First-principles data

With r²SCAN-D4/SMD//B3LYP-D4, we obtain for H3O⁺-mediated Ge–Se bond hydrolysis in GeH2(OH)–SeGeH3 (GeSe cluster model) in aqueous solution (3 further explicit waters, etchant at 1 mol/L, associative path) (remark: this method missed its lab check; the vibrations don't confirm a saddle; probably too high, as the hydronium must stay beside the bond) a Gibbs energy of the Ge–O bond-forming transition state (TS2) at 25 °C measured from the reactants at infinite separation of 100.0 kJ mol⁻¹.